Simulation summary

compound & space group & case & method & remark & result \\
\hline
TaW2Ge & Ama2 & - & r²SCAN & - & ρ 16.37 g/cm3; decomposition energy ΔE_d (compound minus competing phases) 142 meV/atom; cohesive energy 6.97 eV atom⁻¹; N(E_F) 0.38 per eV per atom \\
GaMgN5Sc2Zr & P3m1, trigonal & - & r²SCAN & - & ρ 4.96 g/cm3; decomposition energy ΔE_d (compound minus competing phases) 68 meV/atom; cohesive energy 5.80 eV atom⁻¹ \\
Mn4Ti5 & P-31m, trigonal & dilute Cu solute & r²SCAN & - & Cu solution energy E_sol -0.21 eV; Cu solution enthalpy at saturation 0.14 eV; Cu impurity relaxation volume Ω_rel -0.8 Å3 \\
PbW3 & P4/mmm, tetragonal & - & r²SCAN & - & total magnetic moment per atom 0.0 μB/atom \\
SrTeF6 & P4/nmm & - & r²SCAN & - & cell volume per atom 15 A^3/atom \\
AlCu3O6 & P-3m1, trigonal & - & r²SCAN & - & ΔE_f -1.1 eV atom⁻¹ \\
MgO4SiV & Cmcm, orthorhombic & - & r²SCAN & - & ΔE_f -2.8 eV atom⁻¹ \\
AlN & Fm-3m & - & diffusion Monte Carlo on cohesion (with LDA's fixed nodes, against r2SCAN) & - & ΔE_coh (DMC − DFT) -0.03 eV atom⁻¹ \\
C11Co2NiTi9V2 & P4/mmm, tetragonal & - & r²SCAN & the magnetic order is undecided & E(lowest non-FM order) − E(FM) 0.0 meV per magnetic atom \\
Cs2SnZn & Cmcm, orthorhombic & - & r²SCAN & - & cell volume per atom 44 A^3/atom \\
CuHfO5V & P-1, triclinic & - & r²SCAN & - & ρ 7.00 g/cm3; decomposition energy ΔE_d (compound minus competing phases) 72 meV/atom; cohesive energy 6.20 eV atom⁻¹ \\
Fe2O5V & C2/c, monoclinic & - & r2SCAN+U & - & ρ 4.10 g/cm3; decomposition energy ΔE_d (compound minus competing phases) 52 meV/atom \\
AlC2Cr3 & P63/mmc, hexagonal & - & r²SCAN & - & total magnetic moment per atom 0.4 μB/atom \\
Fe4W & Fmmm, orthorhombic & - & r²SCAN & - & ρ 10.64 g/cm3; cohesive energy 5.22 eV atom⁻¹; N(E_F) 0.714 per eV per atom \\
Nb2S2Se & P21/c, monoclinic & - & r2SCAN+rVV10 & - & cell volume per atom 19 A^3/atom \\
HNO3Si2 & R3m, rhombohedral & - & r2SCAN+rVV10 & - & ΔE_f -2.2 eV atom⁻¹ \\